Calculated properties

formula; symmetry; method; result
NiPo2; P-3m1; r²SCAN+rVV10; "unscreened Drude plasma energy 5.40 eV; lowest of the three principal unscreened plasma energies 4.83 eV; lowest plasmon frequency 17.35 eV; plasmonic figure of merit −ε′/ε″ at 633 nm 0.78; solar absorptance of an opaque sample 32 %; visible transmittance T_vis at a film thickness of 10 nm 27 %"
LaMg5Sb4; P-3m1; r²SCAN+rVV10; "unscreened Drude plasma energy 2.57 eV; lowest of the three principal unscreened plasma energies 0.78 eV; lowest plasmon frequency 0.91 eV; interband threshold energy E_ib 0.47 eV; photon-energy span of the clear window above the plasmon 0.12 eV; solar absorptance of an opaque sample 65 %"
tetragonal NiRh₃Zn₄; P4/mmm; r2SCAN; "unscreened Drude plasma energy 5.74 eV; lowest of the three principal unscreened plasma energies 4.76 eV; plasmonic figure of merit −ε′/ε″ at 633 nm 0.25; solar absorptance of an opaque sample 37 %; visible transmittance T_vis at a film thickness of 10 nm 30 %; mean imaginary dielectric constant ε₂ due to interband transitions at wavelengths of 800 to 2500 nm 24"
ScZr3In4; P4/mmm; r2SCAN; "unscreened Drude plasma energy 4.43 eV; lowest of the three principal unscreened plasma energies 3.13 eV; lowest plasmon frequency 14.10 eV; solar absorptance of an opaque sample 48 %; visible transmittance T_vis at a film thickness of 10 nm 28 %; energy width ΔE of the hyperbolic window 0.00 eV"
orthorhombic FeCo₂; Cmmm; r2SCAN; "unscreened Drude plasma energy 7.38 eV; lowest of the three principal unscreened plasma energies 7.03 eV; lowest plasmon frequency 15.73 eV; plasmonic figure of merit −ε′/ε″ at 633 nm 0.06; solar absorptance of an opaque sample 33 %; visible transmittance T_vis at a film thickness of 10 nm 25 %"
tetragonal Sr₂Rh₃AuSn₄; P4̄m2; r2SCAN; "unscreened Drude plasma energy 4.23 eV; lowest of the three principal unscreened plasma energies 2.78 eV; lowest plasmon frequency 11.83 eV; plasmonic figure of merit −ε′/ε″ at 633 nm 0.55; solar absorptance of an opaque sample 36 %; visible transmittance T_vis at a film thickness of 10 nm 40 %"
monoclinic YAu₂Zn₃; C2/m; r2SCAN; "unscreened Drude plasma energy 4.62 eV; lowest of the three principal unscreened plasma energies 3.34 eV; lowest plasmon frequency 12.77 eV; plasmonic figure of merit −ε′/ε″ at 633 nm 0.80; solar absorptance of an opaque sample 31 %; visible transmittance T_vis at a film thickness of 10 nm 29 %"
cubic ScTiIrCu; F4̄3m; r2SCAN; "unscreened Drude plasma energy 3.61 eV; lowest plasmon frequency 14.50 eV; plasmonic figure of merit −ε′/ε″ at 633 nm 0.25; solar absorptance of an opaque sample 45 %; visible transmittance T_vis at a film thickness of 10 nm 39 %; mean imaginary dielectric constant ε₂ due to interband transitions at wavelengths of 800 to 2500 nm 37"
Sc6GeTe3Se2; C2/m; r2SCAN; "unscreened Drude plasma energy 3.30 eV; lowest of the three principal unscreened plasma energies 2.43 eV; lowest plasmon frequency 17.20 eV; solar absorptance of an opaque sample 59 %; visible transmittance T_vis at a film thickness of 10 nm 48 %; energy width ΔE of the hyperbolic window 0.39 eV"
monoclinic Y₆GaSe₅; C2/m; r2SCAN; "unscreened Drude plasma energy 4.23 eV; lowest of the three principal unscreened plasma energies 4.11 eV; lowest plasmon frequency 16.42 eV; solar absorptance of an opaque sample 56 %; visible transmittance T_vis at a film thickness of 10 nm 54 %; energy width ΔE of the hyperbolic window 0.00 eV"
tetragonal FeCo₂Zn; P4/mmm; r2SCAN; "unscreened Drude plasma energy 4.18 eV; lowest of the three principal unscreened plasma energies 2.51 eV; lowest plasmon frequency 14.88 eV; solar absorptance of an opaque sample 40 %; visible transmittance T_vis at a film thickness of 10 nm 13 %; energy width ΔE of the hyperbolic window 0.00 eV"
monoclinic Hf₈Co₂Pt; C2/m; r2SCAN; "unscreened Drude plasma energy 1.92 eV; lowest of the three principal unscreened plasma energies 1.79 eV; lowest plasmon frequency 16.17 eV; solar absorptance of an opaque sample 44 %; visible transmittance T_vis at a film thickness of 10 nm 22 %; energy width ΔE of the hyperbolic window 0.00 eV"